Calculated properties

When Sb ad-cluster of 4 atoms on a freestanding MoS2 sheet one layer thick, lacking one in 16 of its top S atoms (lowest form found, unreacted with the surface) is calculated with GGA-PBEsol (remark: the same calculation in r2SCAN+rVV10 missed its lab check; a cluster changed between flat and heaped in this method; the flat form isn't level), the cohesive energy per atom of the adsorbed cluster, including its bonding to the surface, vs. free atoms (positive = bound) is 2.93 eV.

We ran HSE06+D3(BJ)//r²SCAN+rVV10 on a 2-atom Ti cluster on Si(111), with one H on each top Si atom (lowest form found, including any reaction with the surface) (remark: the same calculation in r2SCAN+rVV10 missed its lab check; it reacts with the surface, and a lower structure may well be missing) and found that its cohesive energy per atom of the adsorbed cluster, including its bonding to the surface, vs. free atoms (positive = bound) is 3.44 eV.

We ran GGA-PBEsol on a 5-atom Pt cluster on Cu(100) (lowest form found, unreacted with the surface) (remark: the same calculation in r2SCAN+rVV10 missed its lab check; a larger cell may hold a lower, longer shape; the program warned about an electronic state) and found that its cohesive energy per atom of the adsorbed cluster, including its bonding to the surface, vs. free atoms (positive = bound) is 5.99 eV.

We ran HSE06+D3(BJ)//r²SCAN+rVV10 on a 4-atom Rh cluster on bare monoclinic HfO2(-111) (lowest form found, unreacted with the surface) (remark: the same calculation in r2SCAN+rVV10 missed its lab check) and found that its cohesive energy per atom of the adsorbed cluster, including its bonding to the surface, vs. free atoms (positive = bound) is 3.17 eV and its binding energy relative to separate adsorbed clusters of 2 and 2 atoms (positive if bound) is 0.89 eV.

We ran GGA-PBEsol on Nb2/W(110) (lowest form found, unreacted with the surface) (remark: the same calculation in r2SCAN+rVV10 missed its lab check; the program warned about an electronic state) and found that its cohesive energy per atom of the adsorbed cluster, including its bonding to the surface, vs. free atoms (positive = bound) is 7.33 eV.

We ran GGA-PBEsol on the Sn cluster of 3 atoms on the hydroxylated α-Al2O3(0001) surface, with 15.3 bridging OH per nm² (lowest form found, unreacted with the surface) (remark: the same calculation in r2SCAN+rVV10 missed its lab check; the program warned about an electronic state) and found that its cohesive energy per atom of the adsorbed cluster, including its bonding to the surface, vs. free atoms (positive = bound) is 2.30 eV.

We ran RPBE on Pd3 cluster adsorbed on the bare TiN(111) surface with Ti termination (lowest form found, unreacted with the surface) (remark: the same calculation in r2SCAN+rVV10 missed its lab check; the slab's magnetism may be an artefact) and found that its cohesive energy per atom of the adsorbed cluster, including its bonding to the surface, vs. free atoms (positive = bound) is 4.06 eV.

When Pt_3/ML-WS2 (ML = monolayer) (lowest form found, unreacted with the surface) is calculated with GGA-PBEsol (remark: the same calculation in r2SCAN+rVV10 missed its lab check; the program warned about an electronic state), the cohesive energy per atom of the adsorbed cluster, including its bonding to the surface, vs. free atoms (positive = bound) is 3.88 eV.

We ran rev-vdW-DF2 on Pt_5/ML-WSe2 (ML = monolayer) (lowest form found, unreacted with the surface) (remark: the same calculation in r2SCAN+rVV10 missed its lab check; the program warned about an electronic state; a cluster changed between flat and heaped in this method; the flat form may be barely stable, or a saddle) and found that its cohesive energy per atom of the adsorbed cluster, including its bonding to the surface, vs. free atoms (positive = bound) is 3.79 eV.

When molybdenum cluster (2 atoms) on SiO2 (α-cristobalite, (101) surface, 4.9 NH2 per nm²) (lowest form found, unreacted with the surface) is calculated with HSE06+D3(BJ)//r²SCAN+rVV10 (remark: the same calculation in r2SCAN+rVV10 missed its lab check; may include a change of the surface itself; the surface is metastable, as it has a lower form), the cohesive energy per atom of the adsorbed cluster, including its bonding to the surface, vs. free atoms (positive = bound) is 1.93 eV.

We ran GGA-PBEsol on Mn_3 on clean Ge(100)-p(2×2) with buckled dimers (lowest form found, including any reaction with the surface) (remark: the same calculation in r2SCAN+rVV10 missed its lab check; may include a change of the surface itself; an atom lies within the surface; it reacts with the surface, and a lower structure may well be missing) and found that its cohesive energy per atom of the adsorbed cluster, including its bonding to the surface, vs. free atoms (positive = bound) is 3.53 eV.

When Nb_5 on monolayer h-BN (lowest form found, unreacted with the surface) is calculated with rev-vdW-DF2 (remark: the same calculation in r2SCAN+rVV10 missed its lab check; the program warned about an electronic state), the cohesive energy per atom of the adsorbed cluster, including its bonding to the surface, vs. free atoms (positive = bound) is 4.56 eV.

When a 6-atom Ni cluster on bare β-Si3N4(0001) (lowest form found, unreacted with the surface) is calculated with rev-vdW-DF2 (remark: the same calculation in r2SCAN+rVV10 missed its lab check; the program warned about an electronic state; the surface is metastable, as it has a lower form), the cohesive energy per atom of the adsorbed cluster, including its bonding to the surface, vs. free atoms (positive = bound) is 4.53 eV.

When Sn_3/c-TaN(100) (clean surface, distorted cubic substrate) (lowest form found, unreacted with the surface) is calculated with GGA-PBEsol (remark: the same calculation in r2SCAN+rVV10 missed its lab check; the program warned about an electronic state; a soft, vacancy-free slab, unlike the real crystal), the cohesive energy per atom of the adsorbed cluster, including its bonding to the surface, vs. free atoms (positive = bound) is 3.62 eV.

We ran rev-vdW-DF2 on Ni_6/ML-MoSe2 (ML = monolayer) (lowest form found, unreacted with the surface) (remark: the same calculation in r2SCAN+rVV10 missed its lab check; the program warned about an electronic state) and found that its cohesive energy per atom of the adsorbed cluster, including its bonding to the surface, vs. free atoms (positive = bound) is 3.17 eV.

We ran GGA-PBEsol on Sn_5/W2N(001), tetragonal β-Mo2N prototype, unterminated (lowest form found, unreacted with the surface) (remark: the same calculation in r2SCAN+rVV10 missed its lab check; the program warned about an electronic state; the surface is metastable, as it has a lower form; the flat form isn't level) and found that its cohesive energy per atom of the adsorbed cluster, including its bonding to the surface, vs. free atoms (positive = bound) is 4.71 eV.